Compound, Space group, System, Functional, Remark, Result
the gas-phase dissociative electron attachment e⁻ + Ti(C5Me5)H3 → Ti(C5Me5)H2 + H⁻, -, -, ωB97M-V//ωB97X-D3(BJ), not checked against measurements, 0 K thermochemical threshold energy 1.61 eV
otherwise unpassivated GaAs(110) surface, -, "reaction Cl* + H* → HCl(g) (recombinative desorption) at two top atoms that face each other across a trough (Ga-Cl and As-H), 1.35 nm² cell", HSE06-D3(BJ)//r2SCAN+rVV10, not checked against measurements, energy of reaction to the separated products 1.11 eV
OH-terminated amorphous SiO2 (4.1 OH nm⁻²), -, "band of the antisymmetric Hf-Cl stretch of Cl bonded to Hf (one mode per cell) at the reacting site after the step O-H* + HfCl4 → O-HfCl3* + HCl, 1.5 nm² cell", r2SCAN+rVV10, "not checked against measurements; one small patch, and a learned potential made the glass; the product may have lower forms; less sure, as it couples to atoms that were held", IR intensity per cell with the field normal to the surface 1.7 km/mol
bare α-Al2O3(0001), -, "ordered monolayer of the carboxylic acid C12H25NO2 (R-COOH → RCOO* + H*, R = 11-aminoundecyl, H* on a surface anion), 5.11 molecules per nm², 1 per cell", rev-vdW-DF2, -, number of gauche defects in the tails 0 per cell; average number of bonds anchoring the adsorbate to the surface 1 per molecule; molecule–substrate bond length d(O–Al) 1.79 Å
the aqueous cleavage of the Si-Sb bond of SiH2(OH)-SbH2 (a cluster model of antimony-doped silicon) by F⁻ with NH4⁺, -, "3 further explicit waters, etchant at 1 mol/L, its parts already together, associative path", ωB97M-V/C-PCM//B3LYP-D4, "this method missed its lab check; in ωB97M-V/SMD it lies below a neighboring minimum, so is no barrier from that side", Gibbs free energy change ΔG on going from the separated reactants to the second TS (Si–Sb scission) at 25 °C 5.0 kJ/mol
titanium diboride (TiB2), No. 191, "interstitial N, another low site, N next to 2 B, 1.10 Å from the nearest ideal B site", r2SCAN, not checked against measurements, "E − E_min, E_min being r2SCAN's most stable N site (2 B neighbours, host B off its ideal sites), without zero-point correction 0.11 eV"
"Ru(0001), with a quarter layer of O in hcp hollows (2×2)", -, "O atom (bonded to H and P; donating an H bond to O; one of 2 alike) of intact adsorbed BuPO3H2, coverage 0.57 per nm²", PBEsol ΔSCF on r2SCAN+rVV10 geometries, not checked against measurements, "core-level O 1s binding-energy shift (relative to O bonded to H and P in gaseous BuPO3H2, after adding the adsorbate-free surface's work function) -1.48 eV"
HZO (HfZrO4), No. 65, interstitial Au, DD-RSH-CAM, "a lower state may be missing; spin-orbit coupling matters here, and is left out; the carriers may be the host's own; less sure for a partly filled d or f shell; an unsure finite-size correction; a charge may not be stable; this method missed its lab check", trap level Et − Ev (+5/+4) 1.23 eV; trap depth Ec − Et (+5/+4) 5.29 eV
reaction TiBr* → Ti* + Br* on Si/Ti-terminated C54-TiSi2(131) (axes a < b < c), -, -, harmonic transition-state theory on rev-vdW-DF2, this method missed its lab check on barriers, "log₁₀ of the forward rate constant kf (s⁻¹) at 200 °C 4.3; log₁₀ of the forward rate constant kf (s⁻¹) at 300 °C 5.7; log₁₀ of the forward rate constant kf (s⁻¹) at 400 °C 6.7; log10(k_rev/s⁻¹) at 300 °C, per site at unit coverages 11.3"
heterostructure of monolayer HfS2 on polar monolayer CuGaP2Se6, -, "√3×√3 on 1×1 cells, rotated by 30°, the polar layer strained to fit, as the polar layer's dipole switches from away from HfS2 to toward it", HSE06-D3(BJ) on r2SCAN+rVV10 geometries, not checked against measurements, change in electrostatic potential difference (top vacuum minus bottom vacuum) 0.682 V
gaseous Fe(cod), -, "name: (1,5-cyclooctadiene)iron", ωB97X-D3(BJ), -, "q_Hirshfeld(Fe) 0.24 e; Hirshfeld charge on the 1,5-COD ligand -0.24 e; Hirshfeld spin population on the Fe atom 2.55; Hirshfeld spin population on the 1,5-cyclooctadiene ligand -0.55"
S_Cu substitution at the metastable configuration of the coincidence-site-lattice interface between Al-terminated θ-CuAl2(001) and N-terminated WC-type TaN(0001), -, "one solute atom per 1.08 nm², matched at 3:15 surface cells, rotated by 15°, TaN strained by 0.1% and -3.7%", r2SCAN, "not checked against measurements; an idealized interface, with no sites tried inside the TaN; the clean interface may be only metastable; a lower structure may exist; the solute relaxes over 1 Å off that site", "segregation energy from its most stable form, off the lattice sites beside an empty Cu site, in bulk CuAl2 (negative if bound) (most stable site) -1.73 eV"
"Mo(211) surface carrying 12.4 adsorbed bromine atoms per nm², with no termination before adsorption", -, "reaction 1/2 Br2(g) → Br(surface), 0.97 nm² cell", RPBE//r2SCAN+rVV10, "r2SCAN+rVV10 missed its lab check; a rebuilt layer, which a real surface needn't reach; r2SCAN+rVV10's magnetism here may be an artefact", "avg. reaction energy, zero to current coverage -1.40 eV; mean energy change of the reaction on going from 8.3 nm⁻² to this coverage 0.01 eV"
tantalum carbide (TaC), No. 225, "bromine trapped by the tantalum vacancy, Br next to 5 Ta and 9 C, host C displaced off the lattice sites, including the vacancy's formation, Br taken from Br2 gas, removed Ta referred to the pure element", PBEsol on rescaled r2SCAN geometries, not checked against measurements, solution energy without ZPE correction 8.63 eV; solution energy including r2SCAN zero-point energy 8.67 eV
amorphous InGaZnO_x (In/Ga/Zn molar ratio 3/2/1), -, "O atom (bonded to 1 In, 1 Ga and 2 Zn; 3.29 Å from the defect) at an O vacancy holding one H (charge +1; as H on metal; the missing O was bonded to 2 In, 1 Ga and 1 Zn; nearest metals Ga at 1.9 Å, Zn at 2.1 Å, In at 2.3 Å, In at 2.7 Å and In at 3.2 Å)", HSE06 on r2SCAN geometries, such values missed their lab check; a learned potential made the glass, oxygen-17 quadrupolar coupling C_Q 2.14 MHz
vanadium aluminum carbide (V2AlC), No. 194, vanadium-site Zn, r2SCAN, -, local magnetic moment on Zn 0 μB; relaxation volume ΔV_rel 2.7 Å³; shortest zinc-carbon distance 2.17 Å; shortest zinc-aluminum distance 2.64 Å
"TiN(111), with a full layer of NH in the places of the next N", -, "surface N atom (bonded to 2 Ti; accepting an H bond from O; level with the adsorbate-free surface's top heavy atom) beside reacted O3 (split into HO2 (with H from the slab, on Ti) and O (on Ti)), coverage 1.08 per nm²", RPBE ΔSCF on r2SCAN+rVV10 geometries, "its lab check passed, but had no case like this; an idealized termination; other products may be lower", "N 1s binding energy (referenced to the Fermi level, calibrated to one measured line) 395.34 eV; N 1s relative binding energy (substrate line set to zero) -1.88 eV"
amorphous InGaZnO_x (In/Ga/Zn molar ratio 5/1/6), -, "H atom (neighbours Zn at 1.61 Å (which has 3 O), Zn at 1.76 Å (3 O); nearest O at 2.71 and 2.79 Å) at an O vacancy holding two H (charge 0; as two H on metals; the missing O was bonded to 1 In and 2 Zn; nearest metals Zn at 1.9 Å, In at 2.1 Å, Zn at 2.1 Å, Zn at 2.8 Å and Zn at 3.0 Å)", HSE06 on r2SCAN geometries, "such values missed their lab check, which had only other elements; a learned potential made the glass; includes a lasting rearrangement of the glass", NQCC C_Q for ²H 0.087 MHz; electric field gradient asymmetry parameter 0.07
B-niobium pentoxide, No. 15, Nb-site Re, HSE06, this charge state isn't settled, minimum Re–O interatomic distance in charge state -1 1.92 Å; magnitude of the Re displacement from its lattice site for defect charge -1 0.17 Å; minimum Re–O interatomic distance in charge state -3 1.97 Å; magnitude of the Re displacement from its lattice site for defect charge -3 0.41 Å
wurtzite gallium nitride, -, "N-site F next to Ga-site Ge, net spin 0 μB at charge +3 and 1 μB at charge +2", DD-r2SCAN, one charge is never the lowest (negative U); the pair isn't bound at some charges; such values missed their lab check, "lattice relaxation energy in charge state +3, starting from the relaxed structure of charge state +2 1.45 eV"
Ni on Pt's site beside a vacancy of Se in free-standing monolayer 1T-PtSe2, -, -, HSE06, "depends on the cell's size; a hybrid suits the metal reservoir poorly; a lower bound, as the guest's own compounds aren't counted; not checked against measurements", "formation energy of the neutral defect under Pt-rich conditions, with μ_Ni referenced to fcc Ni 1.62 eV; formation energy of the neutral defect under Se-rich conditions, with μ_Ni referenced to fcc Ni 0.85 eV"
baddeleyite-type hafnium oxide, -, "Hf-site Lu next to interstitial Cu, in its lowest form at each charge", HSE06, the supercell may bias an open shell's anisotropy; not checked against measurements, "CTL (+1/0) referenced to the valence band edge, cell volume changed hydrostatically by -1.5% 2.722 eV; CTL (+1/0) referenced to the valence band edge, cell volume changed hydrostatically by +1.5% 2.739 eV; CTL (+1/0) referenced to the valence band edge, -2% in-plane biaxial strain on (001) 2.689 eV; CTL (+1/0) referenced to the valence band edge, +2% in-plane biaxial strain on (001) 2.754 eV; ε(+1/0) − E_VBM under [100] uniaxial stress at -1% strain 2.699 eV; ε(+1/0) − E_VBM under [100] uniaxial stress at +1% strain 2.756 eV"
amorphous ternary oxide containing indium and gallium in a mole ratio of 1 to 2, -, "Ga atom (with a share of the trapped electrons; neighbours O at 1.92, 1.94 and 1.95 Å; nearest metal Ga at 2.68 Å; 1.64 Å from the defect) at an O vacancy (charge 0; the missing O was bonded to 3 Ga; nearest metals Ga at 1.5 Å, Ga at 1.6 Å, Ga at 2.6 Å, In at 3.1 Å and Ga at 3.4 Å)", r2SCAN, a learned potential made the glass, increase in s-electron count within the atomic sphere relative to the same atom without the defect 0.12
gaseous C2H6, -, name: ethane, binary-encounter-Bethe (BEB) theory on G0W0 levels//ωB97X-D3(BJ), not checked against measurements, electron-impact total ionization cross section (TICS) at 200 eV 4.84 Å²; electron-impact total ionization cross section (TICS) at 500 eV 2.81 Å²; electron-impact total ionization cross section (TICS) at 1000 eV 1.70 Å²